r2SCAN+rVV10//rev-vdW-DF2 predicts that the Mo adatom on O-precovered Mo(110) (10.7 O/nm²) (1.12 nm² cell) (remark: the same calculation in rev-vdW-DF2 missed its lab check on clean surfaces; the layer has a lower arrangement that the search missed) has a formation energy relative to Mo(s) of 1.89 eV and a change in adsorbate binding energy from the clean surface (positive = weakened, negative = strengthened) of 0.71 eV.

r2SCAN+rVV10//rev-vdW-DF2 gives CCCHCH(O)O_ads on tungsten (110) (remark: the same calculation in rev-vdW-DF2 missed its lab check) a formation energy E_f with respect to gaseous CH₄, H₂O and H₂ of 2.24 eV.

r2SCAN+rVV10//rev-vdW-DF2 gives MoO(HCl)NCl₃ adsorbed on the Mo/N-terminated (001) surface of β-Mo₂N (remark: the same calculation in rev-vdW-DF2 missed its lab check; some starts fell apart, so it may be short-lived) a ΔE_form, energy zero set by solid Mo and HCl, NH₃, H₂O and H₂ gases of -5.93 eV.

optB88-vdW//rev-vdW-DF2 predicts that CH₂C(C)C(CH₂)O_ads on ruthenium (101̄1) (remark: the same calculation in rev-vdW-DF2 missed its lab check) has a formation energy E_f with respect to gaseous CH₄, H₂O and H₂ of 4.07 eV.

optB88-vdW//rev-vdW-DF2 gives CH₃N adspecies on the Si-terminated (011) surface of PtSi (cell axes b < a < c) (remark: the same calculation in rev-vdW-DF2 missed its lab check; the surface itself rearranges) a formation energy E_f with respect to gaseous CH₄, NH₃ and H₂ of 0.87 eV.

HSE06 predicts that interstitial F in amorphous InGaZnO4 of low density (5.24 g/cm³) (at a site where it rests at charge -1 as a fluoride ion, with F bonded to Zn at 2.00 Å, Zn at 2.03 Å, Fermi level at the conduction band minimum, against ½F2) (remark: a learned potential made the glass; not checked against measurements; one site in one model) has an E_f (q = -1) of -3.40 eV.

RPBE//rev-vdW-DF2 gives CH adsorbed on the (010) surface of NiSi with mixed Ni/Si termination (lattice parameters b < a < c) (remark: the same calculation in rev-vdW-DF2 missed its lab check) a formation energy referenced to gas-phase CH₄ and H₂ of 1.23 eV.

r2SCAN predicts that Cl on O's site in amorphous In-Ga-Zn oxide (In:Ga:Zn = 3:1:1) (at an O site originally bonded to Zn at 2.07 Å, In at 2.12 Å, In at 2.16 Å, In at 2.22 Å, Fermi level at the conduction band minimum, against ½Cl2 and ½O2) (remark: a learned potential made the glass; not checked against measurements; one site in one model; the ion has left its site, so it's more like an interstitial near a neutral vacancy; in a larger cell the conduction band may take its electrons) has an E_f (q = -1) of 4.09 eV.

r2SCAN predicts that an O vacancy close to the interface of polar 4H-SiC surfaces with nitrided SiO₂ (5.4 Å into the amorphous SiO2 from interface 2, the C face, (000-1), of 4H-SiC against nitrided SiO2, at a site bonded to 2 Si, Fermi level at the VBM of 4H-SiC, against O2 molecules) (remark: one site in one model; a lower state of another sort isn't counted; not converged with the cell's size; not checked against measurements) has an E_f (q = +2) of 5.40 eV.

r2SCAN+rVV10//rev-vdW-DF2 predicts that CuH adsorbed on Cu(111) (remark: the same calculation in rev-vdW-DF2 missed its lab check) has a formation energy relative to Cu(s) and H₂(g) of 0.82 eV.

r2SCAN+rVV10//rev-vdW-DF2 gives RuCp adsorbed on Al-terminated RuAl(100) (remark: the same calculation in rev-vdW-DF2 missed its lab check) a formation energy with Ru(s), CH₄(g) and H₂(g) as reference states of 5.60 eV.

rev-vdW-DF2 predicts that Mo(N(CH3)2)3 adsorbed on Si-terminated tetragonal MoSi2(112) (remark: this method missed its lab check) has a formation energy relative to Mo(s), CH₄(g), NH₃(g) and H₂(g) of 3.01 eV.

HISS predicts that the molecular N₂ interstitial defect in amorphous InGaO (In/Ga = 3/1) (at a site beside a void where it rests at charge 0 as an N2 molecule, with N bonded to no metal, and N bonded to no metal, Fermi level at the conduction band minimum, against N2 gas) (remark: a learned potential made the glass; not checked against measurements; without dispersion; one site in one model) has an E_f (q = 0) of 1.33 eV.

rev-vdW-DF2 predicts that SiH₃ adsorbed on Rh(111) with an Cl precoverage of 7.0 nm⁻² (1.01 nm² cell) (remark: this method missed its lab check on clean surfaces; an adsorbed state may be short-lived) has a formation energy referenced to gas-phase SiH₄ and H₂ of -1.02 eV.

r2SCAN+rVV10//rev-vdW-DF2 predicts that CH₃N on the γ-TiAl(110) surface terminated by Al (remark: the same calculation in rev-vdW-DF2 missed its lab check; the slab's lower magnetic state isn't used) has a formation energy E_f with respect to gaseous CH₄, NH₃ and H₂ of 0.03 eV.

RPBE//rev-vdW-DF2 gives Co(Me-amd) adsorbed on Si-terminated CoSi2(111) (Me-amd: N,N'-dimethylacetamidinate) (remark: the same calculation in rev-vdW-DF2 missed its lab check) a formation energy relative to Co(s), CH₄(g), NH₃(g) and H₂(g) of 4.08 eV.

rev-vdW-DF2 gives Ti(N(CH3)2)3(NH2)Cp adsorbed on N/Ti-terminated TiN(100) (remark: this method missed its lab check; some starts fell apart, so it may be short-lived) a formation energy relative to Ti(s), CH₄(g), NH₃(g) and H₂(g) of 7.78 eV.

optB88-vdW//rev-vdW-DF2 predicts that Ti(CH3NCH2)(N(CH3)2) adsorbed on Si-terminated C54-TiSi2(111) (remark: the same calculation in rev-vdW-DF2 missed its lab check) has a formation energy relative to Ti(s), CH₄(g), NH₃(g) and H₂(g) of 1.74 eV.

RPBE//rev-vdW-DF2 gives Ir(C2H4) adsorbed on Ir(111) precovered with 3.9 I per nm² (1.03 nm² cell) (remark: the same calculation in rev-vdW-DF2 missed its lab check on clean surfaces) a formation energy with Ir(s), CH₄(g) and H₂(g) as reference states of 2.76 eV and a change in adsorbate binding energy from the clean surface (positive = weakened, negative = strengthened) of 0.27 eV.

HSE06 (relaxed in HSE06) gives nitrogen substituting for oxygen in amorphous indium gallium zinc oxide (In:Ga:Zn = 1:1:2) (mean over sites, Fermi level at the conduction band minimum, against ½N2 and ½O2) (remark: a learned potential made the glass; not checked against measurements, and a related check on crystals missed) an E_f (q = +1) of 5.73 eV, an E_f (q = 0) of 4.65 eV and an E_f (q = -1) of 3.60 eV.

RPBE//rev-vdW-DF2 gives atomic Cu adsorbed on Al-terminated θ-CuAl2(001) precovered with 6.8 CH3 per nm² (1.46 nm² cell) (remark: the same calculation in rev-vdW-DF2 missed its lab check on clean surfaces; the surface itself rearranges; the layer rearranges into a higher form than its reference, and a lower one may exist; an adsorbed atom has sunk below the surface) a formation energy relative to Cu(s) of 0.00 eV and a change in adsorbate binding energy from the clean surface (positive = weakened, negative = strengthened) of -0.32 eV.

optB88-vdW//rev-vdW-DF2 predicts that adsorbed cyclo[C(CH₂CH₃)(SiI₂)CHCHCHCH] on the Si-terminated IrSi(011) surface (axes b < a < c) (remark: the same calculation in rev-vdW-DF2 missed its lab check) has a formation energy referenced to gas-phase CH₄, SiH₄, HI and H₂ of 2.36 eV.

rev-vdW-DF2 predicts that PH_ads on cobalt (0001) (remark: this method missed its lab check) has a formation energy referenced to gas-phase PH₃ and H₂ of -1.51 eV.

RPBE//rev-vdW-DF2 predicts that WCl₂ adsorbed on the Si-terminated (112) surface of tetragonal WSi₂ (remark: the same calculation in rev-vdW-DF2 missed its lab check) has a formation energy with W(s), HCl(g) and H₂(g) as reference states of -1.71 eV.